Simulation summary

Within LAK on r2SCAN geometries, an In atom (neighbours O at 2.06, 2.11, 2.11, 2.17 and 2.20 Å; H at 2.06 Å; nearest metal Zn at 3.17 Å; 2.06 Å from the defect) at interstitial H (charge 0; as H on metal; nearest metals Zn at 1.7 Å, In at 2.1 Å, Ga at 2.7 Å, Zn at 2.8 Å and Ga at 3.0 Å) in non-crystalline InGaZnO₄ formed by cooling at 270 kelvin per picosecond (remark: a learned potential made the glass; the structure isn't a minimum in HSE06; the isotropic part lacks core polarization; this form is never the stable one in HSE06) is found to have an isotropic ¹¹⁵In HFCC of -212 MHz, a smallest-magnitude eigenvalue of the In-115 hyperfine matrix of -188 MHz, a principal value of A(¹¹⁵In) with the second-largest magnitude of -221 MHz and a ¹¹⁵In hyperfine coupling tensor principal component (largest in magnitude) of -228 MHz.

An In atom (neighbours O at 2.08, 2.09, 2.17, 2.23 and 2.28 Å; nearest metal Zn at 3.08 Å; 2.8 Å from the defect) at interstitial H (charge 0; as H on metal; nearest metals Zn at 1.7 Å, Zn at 1.8 Å, In at 2.8 Å, Zn at 2.9 Å and Zn at 3.3 Å) in amorphous In-Zn oxide (In:Zn = 1:2) was studied in r²SCAN (remark: a learned potential made the glass; the structure isn't a minimum in HSE06; this method's Ga and In couplings were 30 to 70% too small in two measured radicals; the isotropic part lacks core polarization; this form is never the stable one in HSE06), where its isotropic ¹¹⁵In HFCC equals -39.3 MHz, its smallest-magnitude eigenvalue of the In-115 hyperfine matrix equals -38.6 MHz, its principal value of A(¹¹⁵In) with the second-largest magnitude equals -39.1 MHz and its ¹¹⁵In hyperfine coupling tensor principal component (largest in magnitude) equals -40.2 MHz.

Within HSE06 on r2SCAN geometries, an In atom (neighbours O at 2.07, 2.10 and 2.14 Å; nearest metal Ga at 2.98 Å; 2.22 Å from the defect) with the most spin in its sphere at an O vacancy holding one H (charge 0; as H on metal; the missing O was bonded to 2 In and 2 Ga; nearest metals Ga at 1.9 Å, Ga at 2.1 Å, In at 2.2 Å, In at 2.6 Å and Ga at 3.4 Å) in a-In-Ga-O (cation ratio In:Ga = 2:1) (remark: not checked against measurements; a learned potential made the glass; it may ionize in a larger cell; this method's Ga and In couplings were 30 to 70% too small in two measured radicals; the isotropic part lacks core polarization; this form is never the stable one in HSE06) is found to have an isotropic ¹¹⁵In HFCC of 4789 MHz, a smallest-magnitude eigenvalue of the In-115 hyperfine matrix of 4699 MHz, a principal value of A(¹¹⁵In) with the second-largest magnitude of 4703 MHz and a ¹¹⁵In hyperfine coupling tensor principal component (largest in magnitude) of 4965 MHz.

An In atom (neighbours O at 2.10, 2.14, 2.20, 2.26, 2.27 and 2.31 Å; nearest metal Zn at 3.28 Å; 4.74 Å from the defect) at an O vacancy (charge +1; the missing O was bonded to 1 In, 1 Ga and 2 Zn; nearest metals Ga at 1.7 Å, Zn at 2.2 Å, In at 2.4 Å, Zn at 2.9 Å and Ga at 3.2 Å) in amorphous indium gallium zinc oxide with an atomic ratio of In:Ga:Zn = 1:1:2 was studied in r²SCAN (remark: not checked against measurements; a learned potential made the glass; this method's Ga and In couplings were 30 to 70% too small in two measured radicals; the isotropic part lacks core polarization; this form is never the stable one in HSE06), where its isotropic ¹¹⁵In HFCC equals 71.6 MHz, its smallest-magnitude eigenvalue of the In-115 hyperfine matrix equals 68.4 MHz, its principal value of A(¹¹⁵In) with the second-largest magnitude equals 69.0 MHz and its ¹¹⁵In hyperfine coupling tensor principal component (largest in magnitude) equals 77.2 MHz.

Within LAK on r2SCAN geometries, an In atom (neighbours O at 2.06, 2.12, 2.17, 2.19, 2.30 and 2.45 Å; nearest metal In at 3.16 Å; 5.32 Å from the defect) at an O vacancy (charge +1; the missing O was bonded to 2 In and 1 Ga; nearest metals In at 2.0 Å, Ga at 3.1 Å, In at 3.1 Å, Ga at 3.2 Å and Ga at 3.2 Å) in amorphous In-Ga oxide (In:Ga = 1:1) (remark: not checked against measurements; a learned potential made the glass; the isotropic part lacks core polarization; this form is never the stable one in HSE06) is found to have an isotropic ¹¹⁵In HFCC of 46.2 MHz, a smallest-magnitude eigenvalue of the In-115 hyperfine matrix of 45.5 MHz, a principal value of A(¹¹⁵In) with the second-largest magnitude of 45.9 MHz and a ¹¹⁵In hyperfine coupling tensor principal component (largest in magnitude) of 47.1 MHz.

An In atom (neighbours O at 2.13, 2.15, 2.15, 2.18, 2.25 and 2.35 Å; nearest metal Ga at 3.07 Å; 4.85 Å from the defect) at an O vacancy (charge +1; the missing O was bonded to 2 In and 1 Ga; nearest metals Ga at 1.7 Å, In at 2.0 Å, In at 2.3 Å, Ga at 3.4 Å and Ga at 3.4 Å) in a-In-Ga-O (cation ratio In:Ga = 1:2) was studied in HSE06 on r2SCAN geometries (remark: not checked against measurements; a learned potential made the glass; this method's Ga and In couplings were 30 to 70% too small in two measured radicals; the isotropic part lacks core polarization; this form is never the stable one in HSE06), where its isotropic ¹¹⁵In HFCC equals 107 MHz, its smallest-magnitude eigenvalue of the In-115 hyperfine matrix equals 102 MHz, its principal value of A(¹¹⁵In) with the second-largest magnitude equals 103 MHz and its ¹¹⁵In hyperfine coupling tensor principal component (largest in magnitude) equals 117 MHz.

An In atom (neighbours O at 2.03, 2.10, 2.11 and 2.13 Å; nearest metal Zn at 2.99 Å; 2.29 Å from the defect) at an O vacancy (charge +1; the missing O was bonded to 3 In; nearest metals In at 2.1 Å, In at 2.3 Å, In at 3.0 Å, Zn at 3.4 Å and Zn at 3.4 Å) in amorphous In-Ga-Zn oxide (In:Ga:Zn = 3:1:2) was studied in r²SCAN (remark: not checked against measurements; a learned potential made the glass; it may ionize in a larger cell; this method's Ga and In couplings were 30 to 70% too small in two measured radicals; the isotropic part lacks core polarization; this form is never the stable one in HSE06), where its isotropic ¹¹⁵In HFCC equals 456 MHz, its smallest-magnitude eigenvalue of the In-115 hyperfine matrix equals 440 MHz, its principal value of A(¹¹⁵In) with the second-largest magnitude equals 444 MHz and its ¹¹⁵In hyperfine coupling tensor principal component (largest in magnitude) equals 484 MHz.

Within r²SCAN, an In atom (neighbours O at 2.13, 2.14, 2.21 and 2.23 Å; nearest metal Zn at 3.04 Å; 2.05 Å from the defect) with the most spin in its sphere at an O vacancy (charge +1; the missing O was bonded to 2 In and 2 Zn; nearest metals Zn at 2.0 Å, In at 2.0 Å, In at 2.4 Å, Zn at 2.8 Å and In at 3.4 Å) in amorphous In-Ga-Zn oxide (In:Ga:Zn = 2:1:3) (remark: not checked against measurements; a learned potential made the glass; it may ionize in a larger cell; this method's Ga and In couplings were 30 to 70% too small in two measured radicals; the isotropic part lacks core polarization; this form is never the stable one in HSE06) is found to have an isotropic ¹¹⁵In HFCC of 4099 MHz, a smallest-magnitude eigenvalue of the In-115 hyperfine matrix of 4033 MHz, a principal value of A(¹¹⁵In) with the second-largest magnitude of 4035 MHz and a ¹¹⁵In hyperfine coupling tensor principal component (largest in magnitude) of 4229 MHz.

Within LAK on r2SCAN geometries, an In atom (neighbours O at 2.11, 2.12, 2.14, 2.26, 2.32 and 2.38 Å; H at 2.20 Å; nearest metal In at 3.24 Å; 2.2 Å from the defect) at interstitial H (charge 0; as H on metal; nearest metals In at 2.2 Å, In at 2.6 Å, Ga at 2.6 Å, In at 2.7 Å and In at 3.0 Å) in amorphous indium gallium zinc oxide with an atomic ratio of In:Ga:Zn = 4:1:1 (remark: a learned potential made the glass; the structure isn't a minimum in HSE06; the isotropic part lacks core polarization; this form is never the stable one in HSE06) is found to have an isotropic ¹¹⁵In HFCC of -344 MHz, a smallest-magnitude eigenvalue of the In-115 hyperfine matrix of -327 MHz, a principal value of A(¹¹⁵In) with the second-largest magnitude of -350 MHz and a ¹¹⁵In hyperfine coupling tensor principal component (largest in magnitude) of -356 MHz.

An In atom (neighbours O at 2.05, 2.19, 2.20, 2.20, 2.29 and 2.31 Å; nearest metal Zn at 2.96 Å; 3.79 Å from the defect) at an O vacancy (charge +1; the missing O was bonded to 2 Ga and 2 Zn; nearest metals Zn at 1.6 Å, Ga at 1.8 Å, Ga at 2.3 Å, Zn at 2.4 Å and Ga at 3.4 Å) in amorphous indium gallium zinc oxide with an atomic ratio of In:Ga:Zn = 1:3:2 was studied in HSE06 on r2SCAN geometries (remark: not checked against measurements; a learned potential made the glass; this method's Ga and In couplings were 30 to 70% too small in two measured radicals; the isotropic part lacks core polarization; this form is never the stable one in HSE06), where its isotropic ¹¹⁵In HFCC equals 43.9 MHz, its smallest-magnitude eigenvalue of the In-115 hyperfine matrix equals 42.9 MHz, its principal value of A(¹¹⁵In) with the second-largest magnitude equals 43.3 MHz and its ¹¹⁵In hyperfine coupling tensor principal component (largest in magnitude) equals 45.5 MHz.

Within HSE06 on r2SCAN geometries, an In atom (neighbours O at 2.01, 2.04, 2.06 and 2.16 Å; nearest metal Ga at 3.13 Å; 2.31 Å from the defect) at an O vacancy (charge +1; the missing O was bonded to 2 In and 1 Ga; nearest metals In at 1.7 Å, Ga at 2.0 Å, In at 2.3 Å, In at 3.0 Å and In at 3.4 Å) in amorphous indium gallium zinc oxide with an atomic ratio of In:Ga:Zn = 3:1:1 (remark: not checked against measurements; a learned potential made the glass; it may ionize in a larger cell; this method's Ga and In couplings were 30 to 70% too small in two measured radicals; the isotropic part lacks core polarization; this form is never the stable one in HSE06) is found to have an isotropic ¹¹⁵In HFCC of 247 MHz, a smallest-magnitude eigenvalue of the In-115 hyperfine matrix of 234 MHz, a principal value of A(¹¹⁵In) with the second-largest magnitude of 236 MHz and a ¹¹⁵In hyperfine coupling tensor principal component (largest in magnitude) of 271 MHz.

Within HSE06 on r2SCAN geometries, an In atom (neighbours O at 2.06, 2.07, 2.13 and 2.13 Å; nearest metal Zn at 3.14 Å; 1.91 Å from the defect) at an O vacancy (charge +1; the missing O was bonded to 1 In, 1 Ga and 1 Zn; nearest metals Zn at 1.8 Å, In at 1.9 Å, Ga at 2.4 Å, Zn at 3.0 Å and In at 3.3 Å) in amorphous indium gallium zinc oxide with an atomic ratio of In:Ga:Zn = 2:1:2 (remark: not checked against measurements; a learned potential made the glass; this method's Ga and In couplings were 30 to 70% too small in two measured radicals; the isotropic part lacks core polarization; this form is never the stable one in HSE06) is found to have an isotropic ¹¹⁵In HFCC of 997 MHz, a smallest-magnitude eigenvalue of the In-115 hyperfine matrix of 955 MHz, a principal value of A(¹¹⁵In) with the second-largest magnitude of 958 MHz and a ¹¹⁵In hyperfine coupling tensor principal component (largest in magnitude) of 1079 MHz.